Simulation summary

Q: What does r²SCAN give for Zr2MgO5 (space group Cmcm) (remark: doubtful: two programs disagree under PBEsol)?
A: The ΔH_f is -3.5 eV atom⁻¹.

Task: estimate the rSCAN result for Sn3TiC4 (space group P3m1).
Answer: ΔH_f 0.5 eV atom⁻¹